Task: estimate the ωB97M-V//r2SCAN+rVV10 result for SiMeCl3 adsorbed on hydroxylated monoclinic ZrO2(-111), with 4.5 bridging OH per nm² (0.75 intact molecules per nm²) (remark: not checked against measurements; partly dissociated, with a bond stretched by over 18%; at best metastable, as a reacted form is lower in r2SCAN+rVV10; a bond of the surface opens).
Answer: binding energy to the surface (negative if bound) -1.97 eV